- Ti2CO (space group P4/mmm): WC (remark: doubtful: it includes the strain energy of another functional's geometry) mixing enthalpy with respect to Fm-3m TiC and Fm-3m TiO -124.3 meV/atom